Computed values

HISS predicts that H_i in a-In-Hf-O (In:Hf = 5:1) (simulation cell of 155 atoms, sample ID 2) (remark: a learned potential made the glass; not checked against measurements) has a transition level below conduction band (+1/-1, between each charge's most stable site, counting only the hydride at -1) of -0.62 eV and a transition level below conduction band (+1/-1, between each charge's most stable site) of -0.53 eV.

r²SCAN gives H_i in a-InGaSnZnO (In:Ga:Sn:Zn = 2:1:1:2) (simulation cell of 145 atoms, sample ID 3) (remark: a learned potential made the glass; not checked against measurements; the RPA puts such levels lower in energy) a transition level below conduction band (+1/-1, between each charge's most stable site, counting only the hydride at -1) of -0.87 eV and a transition level below conduction band (+1/-1, between each charge's most stable site) of -0.56 eV.

HISS gives O_i in a-In-Zn-O (In:Zn = 1:2) (at a site where it rests at charge 0 as a peroxide ion, with O bonded to In at 2.18 Å, In at 2.23 Å, In at 2.32 Å, and O bonded to Zn at 2.02 Å, Zn at 2.05 Å, Zn at 2.27 Å) (remark: a learned potential made the glass; not checked against measurements, and a related check on crystals missed; a single hole may be bound too weakly; one site in one model; a lower form exists; includes a lasting rearrangement of the glass; a lower form of another sort isn't counted) a transition level below conduction band (-1/-2) of 1.70 eV and a transition level above valence band (-1/-2) of 1.14 eV.

HSE06 predicts that O vacancy in amorphous In–Si–O with a cation ratio In:Si of 14:1 (averaged over 10 O sites, each coordinated by 4 In) (remark: a learned potential made the glass; not checked against measurements; the RPA puts such levels lower in energy; leaves out sites that trap nothing; some of its traps are shallow in r2SCAN, and may ionise in a larger cell) has a transition level below conduction band (+2/0, with both charges kept at one site) of -0.36 eV.

DD-RSH-CAM predicts that the Ni interstitial in rhombohedral AlF$_{3}$ (remark: a lower state may be missing; less sure for a partly filled d or f shell; the host's gap may be too wide; this method missed its lab check) has a transition level below conduction band (-1/-2) of 0.64 eV.

r²SCAN gives interstitial O in amorphous In-Ga-Zn oxide (In:Ga:Zn = 1:1:4) (at a site where it rests at charge 0 as a peroxide ion, with O bonded to Zn at 2.00 Å, In at 2.20 Å, and O bonded to Zn at 1.97 Å, Zn at 1.99 Å) (remark: a learned potential made the glass; not checked against measurements, and a related check on crystals missed; a single hole may be bound too weakly; one site in one model; includes a lasting rearrangement of the glass; a lower form of another sort isn't counted) a transition level below conduction band (0/-1) of 0.65 eV, a transition level below conduction band (-1/-2) of 0.94 eV, a transition level above valence band (0/-1) of 0.60 eV and a transition level above valence band (-1/-2) of 0.31 eV.

HSE06 gives Si replacing Li in rhombohedral NbLiO$_{3}$ (No. 161) (remark: the host's gap is unsure) a transition level below conduction band (+3/+1) of 0.68 eV.

HSE06 (relaxed in HSE06) gives the Cl_O defect in a-Ga-Zn-O (Ga/Zn = 1/5) (on a threefold-coordinated O site with Ga (1.80, 1.82 Å) and Zn (1.96 Å) neighbors in the pristine host) (remark: a learned potential made the glass; not checked against measurements; one site in one model; one of its charges may have a lower form; the ion has left its site, so it's more like an interstitial near a neutral vacancy; includes a lasting rearrangement of the glass) a transition level below conduction band (+1/-1) of -0.46 eV.

HSE06 (relaxed in HSE06) predicts that molecular O$_{2}$ at an interstitial site in a-Ga-Zn-O (Ga:Zn atomic ratio 5:1) (next to a void, where at charge 0 it settles as molecular O$_{2}$ in the triplet state, both O atoms lacking bonds to metal cations) (remark: a learned potential made the glass; not checked against measurements, and a related check on crystals missed; one site in one model) has a transition level below conduction band (0/-2) of 1.21 eV and a transition level below conduction band (0/-1) of 1.54 eV.

r²SCAN gives self-trapped holes (a peroxide at charge +2) in amorphous In-Ga oxide (In:Ga = 1:5) (within a few Å of a VBM O site, initial bond lengths: O–Ga 1.85 and 1.90 Å, O–In 2.23 Å) (remark: a learned potential made the glass; not checked against measurements, and a related check on crystals missed; a single hole may be bound too weakly; one site in one model) a transition level below conduction band (+2/+1) of 1.92 eV, a transition level below conduction band (+1/0) of 2.09 eV, a transition level above valence band (+2/+1) of 0.23 eV and a transition level above valence band (+1/0) of 0.06 eV.

HSE06 predicts that O_i in a-In-Zn-O (In:Zn = 5:1) (at a site where it relaxes in charge state 0 to a peroxide ion, with O–In bonds of 2.19, 2.20 and 2.64 Å on one O and 2.13 and 2.29 Å on the other) (remark: a learned potential made the glass; not checked against measurements, and a related check on crystals missed; a single hole may be bound too weakly; one site in one model; a lower form of another sort isn't counted) has a transition level below conduction band (-1/-2) of 0.96 eV and a transition level above valence band (-1/-2) of 0.95 eV.

DD-PBE0 predicts that amorphous indium tin zinc oxide (In:Sn:Zn = 4:1:1 in atomic ratio) with interstitial hydrogen (avg. over sites) (remark: a learned potential made the glass; not checked against measurements) has a transition level below conduction band (+1/-1, counting only the hydride at -1) of -1.07 eV.

HSE06 gives the F_O defect in a-In-Ga-O (In/Ga = 1/1) (first shell of the O site before the defect is introduced: Ga at 1.83 Å, In at 2.09 and 2.10 Å) (remark: a learned potential made the glass; not checked against measurements; one site in one model; one of its charges may have a lower form; the ion has left its site, so it's more like an interstitial near a neutral vacancy; includes a lasting rearrangement of the glass) a transition level below conduction band (+1/-1) of -0.85 eV.

DD-PBE0 gives an interstitial O2 molecule in amorphous In-Zn oxide (In:Zn = 1:1) (at a site beside a void where it rests at charge 0 as a triplet O2 molecule, with O bonded to no metal, and O bonded to In at 2.41 Å, In at 2.62 Å) (remark: a learned potential made the glass; not checked against measurements, and a related check on crystals missed; one site in one model) a transition level below conduction band (0/-2) of 0.70 eV, a transition level below conduction band (0/-1) of 1.14 eV and a transition level below conduction band (-1/-2) of 0.25 eV.

r²SCAN gives F on O's site in amorphous Ga2O3 (mean over sites) (remark: a learned potential made the glass; not checked against measurements) a transition level below conduction band (+1/-1) of -0.25 eV.

HSE06 gives the H interstitial in 2H-MoS$_{2}$ (No. 194) (remark: a charge may not be stable; not checked against measurements) a transition level below conduction band (+1/0) of 0.40 eV and a transition level below conduction band (0/-1) of 0.17 eV.